compound  symmetry  system  functional  surface energy per unit area [J m-2]
Ru6Ta5Li  Immm  (101) face  r²SCAN  2.60
CuNb2Si2  P4/mbm  (210) face  r²SCAN  1.91
orthorhombic yttrium indium oxide  -  (121) face  r²SCAN  1.28
Zn6Ag6Mg  Immm  (013) face  r²SCAN  1.04
Pd7MnGe2  I4/mmm  (102) face  r²SCAN  1.41
Zr3AlC4  Pm-3m  (100) surface  r²SCAN  1.45
Al13Rh4  C2/m  (001) face  r²SCAN  1.34
GaFeMn4  Cm  (11-2) face  r²SCAN  1.60
InCdAgSe3  Cm  (001) face  r2SCAN+rVV10  0.50
Ti3InO  Cmcm  (011) surface  r²SCAN  1.78
Sc4SbTe3  P6_3/mmc  (10-11) face  r²SCAN  0.74
In5As3S3  Pmm2  (121) face  r²SCAN  0.53
GeI2Cl  C2/m  (13-1) face  r2SCAN+rVV10  0.11
GeSb2Se4  R3m  (11-20) face  r2SCAN+D4  0.43
Nb2SiC  P6_3/mmc  (20-21) face  r²SCAN  2.16
beryllium diphosphide  C2/c  (11-1) face  r²SCAN  0.90